Simulation summary

formula  symmetry  system  method  ionisation energy [eV]  lab value
cubic aluminum nitride  F-43m, no. 216  (110) face, 9.3 Å thick layer  RPBE  5.5  AlN (P63mc): ionisation energy = 9.5 eV (air-exposed epitaxial film, unchanged after sputter and anneal, synchrotron ARUPS)